With transition-state theory on optB88-vdW//r2SCAN+rVV10 (no better than guessing on published processes), we obtain for the initial uptake of bis(ethylcyclopentadienyl)ruthenium after the inhibitor (diethylamino)trimethylsilane (100 Pa; a layer with a one-molecule gap in each cell wherever it stays, which leaves SiOCH with none) on bare Cu(111) versus methylated amorphous SiO2 (a model of SiOCH), with 2.8 Si-CH3 and 1.4 OH per nm² (precursor at 10 Pa) (remark: r2SCAN+rVV10 missed its lab check on sticking probabilities; first steps on ideal surfaces, not a film's selectivity; one patch of a glass that a learned potential made; the limits are for a further step that takes 1 s or no time; the slab may have a lower form; this approach missed its lab check on selectivity; uptake on Cu(111) may be too high; uptake on SiOCH may be too high) a minimum log10 ratio of the uptake rate on Cu(111) to that on SiOCH at 150 °C of 9.4, a minimum log10 ratio of the uptake rate on Cu(111) to that on SiOCH at 250 °C of 9.8, a minimum log10 ratio of the uptake rate on Cu(111) to that on SiOCH at 350 °C of 7.6, an orders of magnitude by which uptake on Cu(111) is faster than on SiOCH at 150 °C, upper limit of 18.1, an orders of magnitude by which uptake on Cu(111) is faster than on SiOCH at 250 °C, upper limit of 13.2 and an orders of magnitude by which uptake on Cu(111) is faster than on SiOCH at 350 °C, upper limit of 10.4.